First-principles data

With r2SCAN+rVV10, we obtain for K6MnSe4 (P6_3mc) an average atomic basin volume of potassium from Bader analysis of 22.9 Å3, an average atomic basin volume of manganese from Bader analysis of 15.2 Å3 and an average atomic basin volume of selenium from Bader analysis of 46.8 Å3.
With DFT (r2SCAN), we obtain for CaLaNi (Cmcm) an average atomic basin volume of calcium from Bader analysis of 26.0 Å3, an average atomic basin volume of lanthanum from Bader analysis of 38.7 Å3 and an average atomic basin volume of nickel from Bader analysis of 23.7 Å3.
With DFT (r2SCAN), we obtain for N2ScZr (P4/mmm) an average atomic basin volume of scandium from Bader analysis of 8.8 Å3, an average atomic basin volume of zirconium from Bader analysis of 11.2 Å3 and an average atomic basin volume of nitrogen from Bader analysis of 13.3 Å3.
Calculations on Li2Mg2PdCuSn2 (P-4m2) with DFT (r2SCAN) yield an average atomic basin volume of lithium from Bader analysis of 3.5 Å3, an average atomic basin volume of magnesium from Bader analysis of 6.5 Å3, an average atomic basin volume of palladium from Bader analysis of 28.1 Å3, an average atomic basin volume of copper from Bader analysis of 21.7 Å3 and an average atomic basin volume of tin from Bader analysis of 31.5 Å3.
With r2SCAN+U, we obtain for BaCoO6W (C2) an average atomic basin volume of barium from Bader analysis of 25.4 Å3, an average atomic basin volume of cobalt from Bader analysis of 6.8 Å3, an average atomic basin volume of tungsten from Bader analysis of 8.7 Å3 and an average atomic basin volume of oxygen from Bader analysis of 14.6 Å3.
Calculations on Cs3K3Se2Te4 (P-62m) with r2SCAN+rVV10 yield an average atomic basin volume of cesium from Bader analysis of 40.4 Å3, an average atomic basin volume of potassium from Bader analysis of 25.5 Å3, an average atomic basin volume of tellurium from Bader analysis of 55.6 Å3 and an average atomic basin volume of selenium from Bader analysis of 42.9 Å3.
Calculations on Cu2PdSe4Sn (I-42m) with DFT (r2SCAN) yield an average atomic basin volume of copper from Bader analysis of 14.9 Å3, an average atomic basin volume of palladium from Bader analysis of 21.9 Å3, an average atomic basin volume of tin from Bader analysis of 22.6 Å3 and an average atomic basin volume of selenium from Bader analysis of 27.5 Å3.
With r2SCAN+U, we obtain for CdMn7O12 (Im-3) an average atomic basin volume of cadmium from Bader analysis of 13.5 Å3, an average atomic basin volume of manganese from Bader analysis of 7.9 Å3 and an average atomic basin volume of oxygen from Bader analysis of 11.1 Å3.
Calculations on C2Hf4InS (P-6m2) with DFT (r2SCAN) yield an average atomic basin volume of hafnium from Bader analysis of 13.3 Å3, an average atomic basin volume of indium from Bader analysis of 27.9 Å3, an average atomic basin volume of carbon from Bader analysis of 14.3 Å3 and an average atomic basin volume of sulfur from Bader analysis of 20.3 Å3.
With DFT (r2SCAN), we obtain for IrRu3Zr4 (Pmmm) an average atomic basin volume of zirconium from Bader analysis of 12.9 Å3, an average atomic basin volume of ruthenium from Bader analysis of 21.4 Å3 and an average atomic basin volume of iridium from Bader analysis of 23.5 Å3.
Calculations on AuGe3La (Cmcm) with DFT (r2SCAN) yield an average atomic basin volume of lanthanum from Bader analysis of 23.0 Å3, an average atomic basin volume of gold from Bader analysis of 24.4 Å3 and an average atomic basin volume of germanium from Bader analysis of 19.8 Å3.
Calculations on ordered HgSe0.25S0.75 (Pmn2_1) with r2SCAN+rVV10 yield an average atomic basin volume of mercury from Bader analysis of 25.7 Å3, an average atomic basin volume of selenium from Bader analysis of 30.2 Å3 and an average atomic basin volume of sulfur from Bader analysis of 26.2 Å3.